Calculated properties

| Crystal | Symmetry | Case | Functional | Mean outward shift of the defect site's first shell of neighbours [Å] | Largest shift of a host atom [Å] |
|---|---|---|---|---|---|
| In2GaAlO6 | Cm | neutral Al-on-In antisite (7-fold site), 30-atom cell | PBEsol | -0.118 | 0.254 |